Cd4SnTe5 in R-3m, No. 166 / SOGGA / density of states N(E) averaged over approximately EF ± 0.2 eV: 0.220 states/eV per atom
AgCoP in F-43m / r2SCAN meta-GGA / density of states N(E) averaged over approximately EF ± 0.2 eV: 0.459 states/eV per atom / ⟨vF⟩: 6.062 10⁵ m/s / spin polarization near EF: -6.32 % / maximum atom-resolved spin moment: 1.660 μB
Ti2TaMo3 in P4mm / DFT (PBEsol) / formation energy per atom: -0.11 eV atom⁻¹
SrCaS2O8 in R-3, No. 148 / PBEsol+D3(BJ) / electron band mass: 0.49 m_e
Hf2Pd2LiAg in Amm2, No. 38 / DFT (PBEsol) / lowest zone-center optical phonon frequency (negative if imaginary): 17.64 cm-1
ZnPbSn2P3Sb in P1, No. 1, (100) plane strained biaxially by -1% / PET-OMAD-S (machine-learned potential) / E(ε) − E(0): 0.827 meV per atom / direction-averaged in-plane stress σip (positive for tension): -0.428 GPa
TaAg2Cu3 in P4mm / EAM (force field) (remark: doubtful: it relaxed to a cell whose proportions differ from the given one's by over 8%) / volume per atom: 14.8 Å^3/atom
CaAgZnSi2 in I-4m2, No. 119 / MS2 (remark: doubtful: it includes the strain energy of another functional's geometry) / formation energy per atom: -0.22 eV atom⁻¹